Calculated properties

Formula & Case & Functional & Remark & Result \\
\hline
parallel bilayer of Sb2Te3 in AbCaB CaBcA stacking & anion positions in capital letters, lowest atomic plane first & DFT (LDA) & not checked against measurements & valence band maximum relative to the vacuum above -4.834 eV; conduction band minimum relative to the vacuum above -4.485 eV \\
monolayer GaSe on a polar monolayer of CuBiP2Se6 & √3×√3 on 1×1 cells, rotated by 30°, the polar layer strained to fit, the polar layer's dipole towards GaSe, which lies on its side with the Cu & HSE06 on r2SCAN+rVV10 geometries & not checked against measurements & valence band maximum relative to the vacuum above (at 0.50 of the way from Γ to M in the supercell's folded zone) -5.970 eV; share of the valence band maximum on layer 1 from the bottom 86 %; share of the valence band maximum on layer 2 from the bottom 14 %; conduction band minimum relative to the vacuum above (at Γ in the supercell's folded zone) -3.776 eV; share of the conduction band minimum on layer 1 from the bottom 84 %; share of the conduction band minimum on layer 2 from the bottom 16 % \\
bilayer of GaSe-type Ga2SSe (Se-Ga-Ga-S from the bottom) on GaS in AbbA CbbC stacking & stacking written from the bottom layer up, anion sites capitalized, lattice mismatch fully accommodated by strain & DFT (LDA) & not checked against measurements & valence band maximum relative to the vacuum above -6.089 eV; conduction band minimum relative to the vacuum above -4.297 eV \\
an NbOI2-type monolayer of TaOClBr (Cl and Br on alternate bridges, with the metals paired across Cl) & relaxed from a polar start & r2SCAN+rVV10 & not checked against measurements; it has no polar well; another form is lower than the polar one & valence band maximum relative to the vacuum above (at 0.33 of the way from X to S) -5.925 eV; conduction band minimum relative to the vacuum above (at Y) -4.731 eV \\
AbC BcA-stacked parallel CdCl$_2$-on-HfSe$_2$ heterobilayer & stacking written from the bottom layer up, anion sites capitalized, lattice mismatch fully accommodated by strain & DFT (LDA) & not checked against measurements & valence band maximum relative to the vacuum above -5.596 eV; conduction band minimum relative to the vacuum above -5.224 eV \\
bilayer of GaSe-type GaInTe2 (Te-Ga-In-Te from the bottom) on GaSe-type GaInTe2 (Te-In-Ga-Te from the bottom) in AbbA BaaB stacking & anion positions in capital letters, lowest atomic plane first & rev-vdW-DF2 & not checked against measurements & valence band maximum relative to the vacuum above -5.235 eV; conduction band minimum relative to the vacuum above -4.486 eV \\
CuInP$_2$S$_6$-type monolayer of CuGaP$_2$S$_6$ & P up, relaxed from a polar starting geometry & r2SCAN+rVV10 & not checked against measurements; another form is lower than the polar one & valence band maximum relative to the vacuum above (at Γ) -5.956 eV; conduction band minimum relative to the vacuum above (at Γ) -4.078 eV \\
parallel bilayer of GaSe-type InS in AbbA BccB stacking & anion positions in capital letters, lowest atomic plane first & DFT (LDA) & not checked against measurements & valence band maximum relative to the vacuum above -6.237 eV; conduction band minimum relative to the vacuum above -4.824 eV \\